First-principles data

| Crystal | System | Theory | Remark | Thermodynamic transition level ε(+4/+3) referenced to the valence band maximum of monoclinic HfO2 [eV] | Thermodynamic transition level ε(+3/+2) referenced to the valence band maximum of monoclinic HfO2 [eV] |
|---|---|---|---|---|---|
| defect complex V_O + 2 H near the heterointerface of a monoclinic HfO2(001) film on amorphous SiO2 | 2.5 Å inside the m-HfO2 layer, measured from interface 1 | hybrid DFT (HSE06) | one site in one model; a metastable level; the passivant doesn't stay bonded at the defect; its depth differs with its charge; this method missed its lab check | 2.67 | 1.42 |